Calculations on TaNbCN (P-1) with PBEsol+DMFT yield a largest local d moment surviving at long times in the paramagnet of 0.034 μ_B, a maximum instantaneous local moment of a d shell of 1.633 μ_B and a quasi-particle mass in units of the bare band mass of 1.040.
With MS0, we obtain for Ti3Nb3Au2 (R32) an enthalpy of formation of -0.41 eV per atom.
Calculations on PtAu (Pm-3m, cubic) with r²SCAN yield a DOS near E$_F$ (about ±0.2 eV) of 0.759 states/eV per atom and an average Fermi velocity of 4.497 10⁵ m/s.
Calculations on YRhH$_6$ (R-3m, rhombohedral) with PET-OMat-S (machine-learned potential) yield an enthalpy of formation of -0.40 eV per atom.